DFT results

the gas-phase protolysis TaI5 + (CH3)2NNH2 → Ta(CH3N(CH3)NH)I4 + HI by ωB97X-D3(BJ) -> entropy of reaction at 298 K and 1 bar -24.5 J/(mol K), vibrational zero-point term in Δ_rH -13.2 kJ/mol
Si(100)-(2×1), with one I on each dimer atom, etch step (*Si)2(*SiI)SiI + Cl(g) → (*Si)2SiICl + *SiI• (Cl• breaking the Si-Si dimer bond), 1.18 nm² cell by r2SCAN+rVV10 (remark: includes the strain of a crowded layer; without the halogen atom's spin-orbit coupling) -> ZPE correction to the adsorption energy before reaction 0.02 eV
Ni atom dissolved interstitially in amorphous SiBCN with 8% H content, net charge +1, Fermi energy at midgap, cell average over ground-state sites by r2SCAN+rVV10 on r2SCAN geometries (remark: not checked against measurements; the glass is a bond-switching model; the guest binds to a flaw of the glass in some cells; charge or spin leaves the guest in some cells; the glass settled further in some cells) -> formation energy in the Ni-rich limit (bulk Ni reference) 0.63 eV, E_sol vs. isolated Ni atom -4.22 eV
Si2CN4 [Aea2], interstitial Ru by DD-RSH-CAM (remark: a lower state may be missing; less sure for a partly filled d or f shell; this method missed its lab check) -> trap level E_t − E_v (−1/−2) 5.42 eV, trap depth E_c − E_t (−1/−2) 2.04 eV
HZO (HfZrO4) [Pc, No. 7], vacant hafnium site (Va_Hf), overall spin moment 0 μB when the defect charge is 0, 1 μB when it is -1 by DD-r2SCAN (remark: the same atoms are lower as another defect; a lower electronic state was found; the carrier changes its orbital on the way; one vibration describes it poorly; such barriers missed their lab check, and real ones can be far lower) -> Marcus-theory energy barrier to electron capture, initial charge 0 0.11 eV
aluminum nitride (AlN), aluminum-site arsenic (As_Al), overall spin moment 0 μB when the defect charge is +2, 1 μB when it is +1 by HISS (remark: one charge is never the lowest (negative U)) -> offset ΔQ of the potential energy curve minima for charge states +2 and +1 1.87 amu^½ Å, largest single-atom relaxation between charge states +2 and +1 0.39 angstrom
wurtzite GaN [P63mc], Fe on Ga's site next to interstitial N, charge 0, spin 2, about Cs symmetry, nucleus: Fe with 5 N at 1.77 to 2.06 Å, part of the defect and with the most spin by hybrid DFT (HSE06) (remark: transition-metal guests' couplings missed their lab check; the orbital term is left out, and may be large) -> ⁵⁷Fe hyperfine principal value of smallest magnitude -11.6 MHz, ⁵⁷Fe principal HFCC (middle of the three by magnitude) -12.5 MHz, ⁵⁷Fe HFC tensor eigenvalue of greatest magnitude -21.8 MHz, ⁵⁷Fe Fermi contact hyperfine term due to core spin polarization -28.9 MHz
a-In–Ga–Zn–O with cation ratio In:Ga:Zn = 1:1:4, metal atom (of those within 4 Å) whose 1s level changes most at interstitial H (charge +1) by DFT (r2SCAN) (remark: such values missed their lab check, which had only other elements; a learned potential made the glass; most sites include a lasting rearrangement of the glass) -> average absolute ¹¹⁵In quadrupole coupling constant C_Q over 5 sites occupied by In 274 MHz, min abs(C_Q) for ¹¹⁵In over 5 sites where that atom is In 218 MHz, magnitude of the ¹¹⁵In NQCC C_Q, highest of 5 In-occupied sites 361 MHz, ¹¹⁵In C_Q magnitude std. dev. (1σ, 5 In sites) 56 MHz